r2SCAN predicts that Mn$_{7}$Pd$_{9}$ (I4/mmm) has an average linear TEC at T = 1000 K of 13.4 10⁻⁶/K. r2SCAN predicts that Cr$_{2}$(CN$_{2}$)$_{3}$ (chromium carbodiimide) (R$\bar{3}$c) has an average linear TEC at T = 1300 K of 6.5 10⁻⁶/K.